Na2ScRuO6 (P4/mmm, #123), P4/mmm order with 67% unlike pairs
functional: rev-vdW-DF2
D(E) averaged from about 0.4 eV below to about 0.4 eV above EF: 0.452 states/eV per atom
near-EF spin polarization: 20.58 %
maximum site-projected spin moment: 0.318 μ_B

BaSrZrTaO6 (I-4m2, #119)
functional: r2SCAN+D3(BJ)-ATM
D(E) averaged from about 0.4 eV below to about 0.4 eV above EF: 0.195 states/eV per atom

SrMoW5S8 (P1, #1), at 15 GPa
functional: revTPSS
D(E) averaged from about 0.4 eV below to about 0.4 eV above EF: 0.428 states/eV per atom

LiS2 (Pa-3)
functional: GGA-PBEsol
D(E) averaged from about 0.4 eV below to about 0.4 eV above EF: 0.849 states/eV per atom

Ag8Bi2Sb (C2/m, #12), on the lattice of Ag8Sn2Sb
functional: r²SCAN
D(E) averaged from about 0.4 eV below to about 0.4 eV above EF: 0.266 states/eV per atom

Ti2Ir (Fd-3m), -1.2% biaxial strain in the (111) plane
functional: r²SCAN
D(E) averaged from about 0.4 eV below to about 0.4 eV above EF: 1.096 states/eV per atom
elastic strain energy: 3.708 meV per atom
average in-plane stress (σxx + σyy)/2 (tensile > 0): -2.845 GPa

Pb6GeSi5 (P3m1)
functional: LDA
D(E) averaged from about 0.4 eV below to about 0.4 eV above EF: 0.332 states/eV per atom

HfZrB (P2/m)
functional: v2-sregTM
D(E) averaged from about 0.4 eV below to about 0.4 eV above EF: 0.610 states/eV per atom

Hf4S6SeTe (P3m1, #156)
functional: MS-B86bl
D(E) averaged from about 0.4 eV below to about 0.4 eV above EF: 0.194 states/eV per atom

FeRh2S4 (P-1, #2), +2% uniaxial strain along [001], other dimensions held
functional: GGA-PBEsol
D(E) averaged from about 0.4 eV below to about 0.4 eV above EF: 0.534 states/eV per atom
maximum site-projected spin moment: 1.162 μ_B
elastic strain energy: 2.652 meV per atom
longitudinal stress in uniaxial tension (+) or compression (−): 3.139 GPa

Co15AgSn4 (P4/mmm, #123)
functional: HISS
D(E) averaged from about 0.4 eV below to about 0.4 eV above EF: 0.247 states/eV per atom
near-EF spin polarization: -8.93 %
maximum site-projected spin moment: 2.048 μ_B

NbSe2 (P63/mmc, #194), +3% uniaxial strain along [1-100], other dimensions held
functional: GFN1-xTB (tight binding)
D(E) averaged from about 0.4 eV below to about 0.4 eV above EF: 1.035 states/eV per atom
elastic strain energy: 4.677 meV per atom
longitudinal stress in uniaxial tension (+) or compression (−): 2.624 GPa

ScCu2O4 (I41/a)
functional: r2SCAN-L
D(E) averaged from about 0.4 eV below to about 0.4 eV above EF: 0.305 states/eV per atom
near-EF spin polarization: 66.20 %
maximum site-projected spin moment: 0.287 μ_B

NbW5Mo2 (P42/mmc, #131)
functional: HISS
D(E) averaged from about 0.4 eV below to about 0.4 eV above EF: 0.291 states/eV per atom

CrRh2Ni9 (P4/mmm, #123)
functional: MGGAC
D(E) averaged from about 0.4 eV below to about 0.4 eV above EF: 1.051 states/eV per atom
near-EF spin polarization: -34.78 %
maximum site-projected spin moment: 2.713 μ_B

TaNb3S8 (Imm2, #44), at 3 GPa
functional: rev-vdW-DF2
D(E) averaged from about 0.4 eV below to about 0.4 eV above EF: 0.686 states/eV per atom